Computed values

formula  space group  case  method  remark  result
Hf2ZrS4Se2  P3m1  -  vdW-DF-cx  -  hole effective mass mh* harmonically averaged over directions 0.289 m0
Mg2HfGe3O10  Cm  -  r²SCAN  -  volume 11.3 Å³ per atom
hexagonal LiO  P63/mmc  -  r²SCAN+D3(BJ)-ATM  -  static dielectric constant κ 8.3
tetragonal Sc2RuCd2  I4/mmm  on the lattice of Sc2RuZn2  r²SCAN  without LO-TO splitting  maximum zone-center phonon frequency (no LO-TO splitting) 340 cm^-1